First-principles data

rev-vdW-DF2 gives the band of the torsion of OH bonded to Si (2 modes per cell) at the reacting site before the step Hf-O-H* + ZrCl4 → Hf-O-ZrCl3* + HCl (earlier: HfCl4 binds at O-H and loses Cl as HCl, then H2O replaces the grafted group's Cl with OH, releasing HCl (three times)) on α-cristobalite SiO2(101) slab bearing 4.9 single silanols (≡Si-OH) per square nanometer of surface (1.6 nm² cell) (remark: not checked against measurements) an IR intensity per cell with the field normal to the surface of 30 km/mol.